DFT results

Al5N3O3 in Pmm2 was studied in DFT (PBEsol), where its atomic volume equals 11.3 Å^3/atom.
CdZnS2 in R3m was studied in hybrid DFT (HSE06), where its ρ equals 4.434 g/cm³, its mean nearest-neighbour distance equals 2.413 Å, its lattice parameter a equals 3.987 Å, its c lattice constant equals 39.49 Å and its average Zn-site bond length (4 nearest neighbors) equals 2.394 Å.